At the r2SCAN + Landauer transport level, the face-centred cubic Rh(111) / B / face-centred cubic Rh(111) stack with B at 7.1 × 10¹⁴ cm⁻² (listed from the bottom up, close-packed rows parallel, the two leads twinned) (remark: this method missed its lab check on sharp joins of pure metals; an idealized interface; it has moments that may be an artifact) shows an AR of 0.608 fΩ m², a mean electron reflection probability of 56.9 % and a Landauer–Büttiker conductance per unit area of 0.9358 ×10¹⁵ S/m². At the PBEsol + Landauer transport level, substitutional Ru on Al sites at the Σ27 (1 -4 1)/(-11 -4 5) asymmetric grain boundary (35.4°) of CsCl-type RuAl (lowest arrangement found, 3.53 antisite atoms per nm²) (remark: the same calculation in r2SCAN missed its lab check on pure metals' clean boundaries; without spin, though a magnetic state lies lower) shows an AR of 1.67 fΩ m², an average reflection probability R for electrons incident from the (1 -4 1) grain of 68.7 %, an average reflection probability R for electrons incident from the (-11 -4 5) grain of 69.6 % and a Landauer–Büttiker conductance per unit area of 0.4131 ×10¹⁵ S/m². At the r2SCAN + Landauer transport level, the asymmetric 21.8° grain boundary (1 -5 3)/(1 -17 5) (Σ21) in fcc Cu (remark: this method missed its lab check) shows an AR of 0.136 fΩ m², an average reflection probability R for electrons incident from the (1 -5 3) grain of 14.1 %, an average reflection probability R for electrons incident from the (1 -17 5) grain of 12.9 % and a Landauer–Büttiker conductance per unit area of 0.9923 ×10¹⁵ S/m². At the LAK + Landauer transport level, the (118)/[1-10] STGB in C11b WSi2 (remark: the same calculation in r2SCAN missed its lab check on pure metals' clean boundaries; sensitive to the cell, as the crystal has few channels) shows an AR of 12.0 fΩ m², a mean electron reflection probability of 62.9 % and a Landauer–Büttiker conductance per unit area of 0.05252 ×10¹⁵ S/m². At the LAK + Landauer transport level, the bcc Mo(110) / 3 atomic planes of O-terminated monoclinic MoO2(010) / bcc Mo(110) junction (listed from the bottom up, matched at 12:3:12 surface cells, strained by up to 2.8%, each crystal's close-packed rows turned from the last one's by 12° then 12°) (remark: the same calculation in r2SCAN missed its lab check on sharp joins of pure metals; an idealized interface; a layer is distorted or partly rebuilt; a lower structure may exist) shows an AR of 1.26 fΩ m², a mean electron reflection probability of 58.9 % and a Landauer–Büttiker conductance per unit area of 0.4663 ×10¹⁵ S/m². At the PBEsol + Landauer transport level, the asymmetric 50° (1 2 -5)/(-1 1 -4) bicrystal boundary in Ru2Al3 (Os2Al3 prototype) (remark: the same calculation in r2SCAN missed its lab check on pure metals' clean boundaries; a form of nearly equal energy has another resistance; may not be converged) shows an AR of 2.83 fΩ m², an average reflection probability R for electrons incident from the (1 2 -5) grain of 57.8 %, an average reflection probability R for electrons incident from the (-1 1 -4) grain of 57.0 % and a Landauer–Büttiker conductance per unit area of 0.2033 ×10¹⁵ S/m². According to PBEsol + Landauer transport, the MnP-type NiSi(010) / one sheet of h-BN / MnP-type NiSi(010) junction (listed from the bottom up, matched at 3:16:3 surface cells, strained by up to 2%, each crystal's close-packed rows turned from the last one's by 10° then 10°, taking the sheet's zigzag rows) (remark: the same calculation in r2SCAN missed its lab check on sharp joins of pure metals; an idealized interface; a layer is distorted or partly rebuilt; a lower structure may exist) has an AR of 24.5 fΩ m², a mean electron reflection probability of 93.5 % and a Landauer–Büttiker conductance per unit area of 0.03819 ×10¹⁵ S/m². At the r2SCAN + Landauer transport level, the fcc Cu(111) / Pmmn Cu3Al(100) junction (listed from the bottom up, matched at 4:1 surface cells, strained by up to 1.1%, close-packed rows parallel) (remark: this method missed its lab check on sharp joins of pure metals; an idealized interface) shows an AR of 0.268 fΩ m², a mean probability of electron backscattering into the lower Cu for incidence from that side of 23.9 %, a mean electron reflection probability, upper Cu3Al side of 21.1 % and a Landauer–Büttiker conductance per unit area of 0.8409 ×10¹⁵ S/m². According to LAK + Landauer transport, the Σ9 (5 5 11)/(1 1 13)[1-10] asymmetric tilt grain boundary in fcc Al (remark: the same calculation in r2SCAN missed its lab check; may depend on the cell's size) has an AR of 0.336 fΩ m², an average reflection probability R for electrons incident from the (5 5 11) grain of 31.5 %, an average reflection probability R for electrons incident from the (1 1 13) grain of 33.0 % and a Landauer–Büttiker conductance per unit area of 0.9600 ×10¹⁵ S/m². At the LAK + Landauer transport level, the fcc-Rh(111)/melt-quenched-TaN/fcc-Rh(111) stack with a barrier of about 20 Å (the lowest in energy of 3 small samples, listed from the bottom up, close-packed rows parallel, the two leads twinned) (remark: the same calculation in r2SCAN missed its lab check on sharp joins of pure metals; a learned potential made the glass) shows an AR of 9.09 fΩ m², a mean electron reflection probability of 95.3 % and a Landauer–Büttiker conductance per unit area of 0.1049 ×10¹⁵ S/m². According to r2SCAN + Landauer transport, the bcc Ta(110) / MnP-type NiSi(010) junction (listed from the bottom up, matched at 11:3 surface cells, strained by up to 0.8%, each crystal's close-packed rows turned from the last one's by 7°) (remark: this method missed its lab check on sharp joins of pure metals; an idealized interface; a lower structure may exist) has an AR of 2.14 fΩ m², a mean probability of electron backscattering into the lower Ta for incidence from that side of 82.4 %, a mean electron reflection probability, upper NiSi side of 46.0 % and a Landauer–Büttiker conductance per unit area of 0.3002 ×10¹⁵ S/m². According to PBEsol + Landauer transport, the Σ3 (110)‖(114)[1-10] asymmetric tilt grain boundary in CsCl-type RhAl (remark: the same calculation in r2SCAN missed its lab check on pure metals' clean boundaries) has an AR of 4.13 fΩ m², an average reflection probability R for electrons incident from the (110) grain of 63.0 %, an average reflection probability R for electrons incident from the (114) grain of 66.1 % and a Landauer–Büttiker conductance per unit area of 0.1562 ×10¹⁵ S/m². At the LAK + Landauer transport level, the Σ59 (553)[1-10] symmetric tilt grain boundary in CsCl-type NiAl (remark: the same calculation in r2SCAN missed its lab check on pure metals' clean boundaries) shows an AR of 0.861 fΩ m², a mean electron reflection probability of 47.8 % and a Landauer–Büttiker conductance per unit area of 0.5549 ×10¹⁵ S/m². According to LAK + Landauer transport, the MnP-type NiSi(010) / 4 atomic planes of bcc Ta(110) / bcc W(110) junction (listed from the bottom up, matched at 3:11:12 surface cells, strained by up to 0.9%, each crystal's close-packed rows turned from the last one's by 7° then 29°) (remark: the same calculation in r2SCAN missed its lab check on sharp joins of pure metals; an idealized interface; a lower structure may exist) has an AR of 3.66 fΩ m², a mean electron reflection probability 1 − ⟨T⟩, incident from the bottom NiSi lead of 65.6 %, a mean electron reflection probability for incidence from the upper W of 73.4 % and a Landauer–Büttiker conductance per unit area of 0.1896 ×10¹⁵ S/m². At the LAK + Landauer transport level, the bcc Mo(001) / 4 atomic planes of rock-salt TiN(001) / bcc Mo(001) junction (listed from the bottom up, strained by up to 2.6%, close-packed rows parallel) (remark: the same calculation in r2SCAN missed its lab check on sharp joins of pure metals; an idealized interface) shows an AR of 6.72 fΩ m², a mean electron reflection probability of 89.2 % and a Landauer–Büttiker conductance per unit area of 0.1327 ×10¹⁵ S/m². According to r2SCAN + Landauer transport, the Σ3 [1-10] (22-1)/(001) asymmetrical tilt grain boundary in bcc molybdenum (remark: this method missed its lab check; may not be converged) has an AR of 0.965 fΩ m², an average reflection probability R for electrons incident from the (22-1) grain of 53.2 %, an average reflection probability R for electrons incident from the (001) grain of 54.8 % and a Landauer–Büttiker conductance per unit area of 0.5596 ×10¹⁵ S/m².